{"compound": "Nb6V3Ni3C2", "space_group": "No. 44", "method": "r²SCAN", "number of electrons in occupied 4d states per Nb atom": 4.2, "mean energy of the filled niobium 4d states measured from the Fermi level [eV]": -2.49, "number of electrons in occupied 3d states per V atom": 3.9, "mean energy of the filled vanadium 3d states measured from the Fermi level [eV]": -1.77, "number of electrons in occupied 3d states per Ni atom": 8.7, "mean energy of the filled nickel 3d states measured from the Fermi level [eV]": -2.44}
{"compound": "Y2HfIr4Ga3", "space_group": "No. 115", "method": "r²SCAN", "average partial charge on yttrium by Bader partitioning [e]": 1.84, "average partial charge on hafnium by Bader partitioning [e]": 1.64, "average partial charge on iridium by Bader partitioning [e]": -1.54, "average partial charge on gallium by Bader partitioning [e]": 0.27}
{"compound": "Ta3SeIBr6", "space_group": "P3m1", "method": "r2SCAN+rVV10", "atomic volume [Å³/atom]": 26}
{"compound": "Ge2S3Br2", "space_group": "No. 2", "method": "r2SCAN+rVV10 shifted to the HSE06 gap", "refractive index in the long-wavelength limit": 2.11, "high-frequency dielectric constant": 4.45, "refractive index at 589 nm": 2.18, "birefringence Δn at long wavelengths": 0.013, "birefringence (λ = 589 nm)": 0.015, "Abbe number (ν_d)": 20}